DFT results

the polar o-phase of HfO2 (Pca2₁) ((001) film at -3% biaxial strain, single domain, axis 1 the long one and 3 along the polarization as counted from fluorite) was studied in DFT (PBEsol) (remark: not checked against measurements), where its elastic constant C44 equals 96 GPa, its elastic constant C55 equals 110 GPa and its elastic constant C66 equals 161 GPa.